CaFe₂O(AsO₄)₂ in Pnma
functional: r²SCAN+U
net magnetic moment: 0.00 μB/atom

Ag₅Ga in P-62m
functional: r²SCAN+rVV10
net magnetic moment: 0.00 μB/atom